With r2SCAN, we obtain for Cu4OS3 [I-42m] a V/N of 15.7 Å3/atom.

Calculations on Cl6Cu2InTl [R-3] (at 1 GPa) with HSE06 yield a V/N of 27.1 Å3/atom.

With PBEsol, we obtain for CdCsLiTe2 [I-4m2] a V/N of 32.6 Å3/atom.

Calculations on NbPt2S2Se4 [P3m1] with LDA (remark: doubtful: it relaxed to a cell whose proportions differ from the given one's by over 8%) yield a V/N of 19.3 Å3/atom.